Simulation summary

1. ThOs2B2 [Fddd]: r²SCAN unit-cell parameter a 6.594 Å, cell parameter along the b axis 9.075 Å, c 10.13 Å
2. Fe5ZnO8 [F-43m]: GGA-PBEsol (remark: not the ground state) unit-cell parameter a 8.072 Å, mass density 5.968 g/cm³, average nearest-neighbor distance 1.914 Å, average bond length from Fe to its 4 closest atoms 1.917 Å